compound & symmetry & theory & remark & result \\
\hline
δ-GeS2 & I41/acd & r2SCAN+rVV10 & - & rms displacement along one axis at 0 K (Ge) 0.044 Å; rms displacement along one axis at 0 K (S) 0.058 Å \\
monoclinic copper chromium selenophosphate & C2 & r2SCAN+rVV10 & At 298 K the displacement of Cu is too large for harmonic theory to hold & rms displacement along one axis at 0 K (Cu) 0.098 Å; rms displacement along one axis at 0 K (Cr) 0.044 Å; rms displacement along one axis at 0 K (P) 0.047 Å; rms displacement along one axis at 0 K (Se) 0.045 Å \\
Ag2Sc2GeO6 & C2/m & DFT-r2SCAN & - & rms displacement along one axis at 0 K (Ag) 0.045 Å; rms displacement along one axis at 0 K (Sc) 0.044 Å; rms displacement along one axis at 0 K (Ge) 0.035 Å; rms displacement along one axis at 0 K (O) 0.053 Å \\